{"formula": "tetragonal Ta₄In", "sg": "I4/m, #87", "case": "(001) surface, 6.9 Å film", "xc": "PBEsol", "mean density of states in a window of roughly ±0.2 eV centred on EF [states/eV per atom]": 0.906}